Computed values

At the HSE level, an atomically thin sheet of hexagonal WS₂ (P6₃/mmc) (2 layers) shows a theoretical minimum vertical band gap of 2.378 eV. When bulk WS2 (P63/mmc) is measured, the smallest direct gap is 1.98 eV (300 K, A exciton transition energy, exciton binding not added). According to HSE06@PBE, a (101̄0)-oriented slab of ZnS (about 13 Å thick, with O for the outermost S) has a theoretical minimum vertical band gap of 2.723 eV. At the HSE06@PBE level, a (110)-oriented surface of cubic AlSb (13.2 Å film) shows a theoretical minimum vertical band gap of 1.867 eV. In the lab, bulk AlSb (F-43m) shows a smallest direct gap of 2.27 eV (300 K). At the HSE06@PBE level, a (010)-oriented surface of monoclinic ordered GaP₀.₈As₀.₂ (Cm) (3.9 Å film) shows a theoretical minimum vertical band gap of 2.712 eV. When GaP0.8As0.2 (alloy, F-43m) is measured, the smallest direct gap is 2.44 eV (polycrystal, 1e+17 carriers per cm³, 300 K, electroreflectance). At the GGA-PBE level, a (112̄0)-oriented surface of hexagonal HgKSb (P6₃/mmc) (9.6 Å film) shows a theoretical minimum vertical band gap of 0.818 eV. According to HSE06@PBE, a (010)-oriented surface of monoclinic AlGaInP₃ (Cm) (3.9 Å film) has a theoretical minimum vertical band gap of 2.845 eV. According to HSE06@PBE, a (112̄0)-oriented surface of rhombohedral ordered Ge₀.₅Sn₀.₅S₀.₅Se₀.₅ (R3m) (4.0 Å film) has a theoretical minimum vertical band gap of 1.939 eV. According to DFT-LDA, a (100)-oriented surface of tetragonal SnTiSr₂O₆ (I4/m) (8.3 Å film) has a theoretical minimum vertical band gap of 2.448 eV. According to r²SCAN, diamond-cubic Ge (Fd-3m) has a theoretical minimum vertical band gap of 0.311 eV. According to GGA-PBEsol, a (101̄0)-oriented surface of wurtzite BeO (P6₃mc) (18.7 Å film) has a theoretical minimum vertical band gap of 5.851 eV. In experiments on bulk BeO (wurtzite, P63mc), the band gap is 10.59 eV. At the GGA-PBE level, a (010)-oriented surface of monoclinic In₂AlCu₃O₆ (C2/m) (4.7 Å film) shows a theoretical minimum vertical band gap of 0.524 eV. According to GGA-PBE, the (11-20) surface of wurtzite InN (P63mc) (5.4 Å film) has a theoretical minimum vertical band gap of 0.376 eV. In experiments on bulk InN (P63mc), the band gap is 0.7 eV (approximate). At the GGA-PBE level, the (110) surface of Na3Li3Cl4I2 (P2/m) (3.5 Å film) shows a theoretical minimum vertical band gap of 4.008 eV. According to HSE06@PBE, a (11-20) film of MgZnSe2 (about 8 Å thick, with O for the outermost Se) has a theoretical minimum vertical band gap of 3.231 eV. At the HSE level, monoclinic AlInS₃ (Cm) shows a theoretical minimum vertical band gap of 2.785 eV. At the GGA-PBE level, a (100)-oriented surface of orthorhombic ordered In₀.₅Ga₀.₅S (Pmn2₁) (7.6 Å film) shows a theoretical minimum vertical band gap of 1.339 eV.